Formula, Space group, Case, Method, Remark, Result
(001)-oriented orthorhombic GaPd2Te surface, Pmmn, -, r²SCAN, -, work function 4.98 eV
hexagonal arsenic, P63/mmc, -, r2SCAN+D4, -, net magnetic moment 0.00 μB per atom
hexagonal In3Co2Hf3, P-62m, "gap: HSE06, wavelength: 365, period: 100, width: 30, height: 150", "PBEsol, with independent particles", -, film's refractive index n at 365 nm 2.68; film's extinction coefficient k at 365 nm 3.01
orthorhombic Sn5Cu6Y3, Immm, -, r²SCAN, -, resistivity at 300 K 30.6 μΩ cm
hexagonal Be2Co3Lu, P6/mmm, -, r²SCAN, -, formation energy -0.23 eV per atom
tetragonal scheelite BiVO4, I41/a, -, r²SCAN, -, shear modulus 47 GPa; Young's modulus 126 GPa
monoclinic Ga3InO6, Cm, -, r2SCANh, without LO-TO splitting, highest zone-center phonon frequency 784 cm⁻¹
hexagonal Cd3Li, P63/mmc, -, r²SCAN, -, volume 19.6 Å³ per atom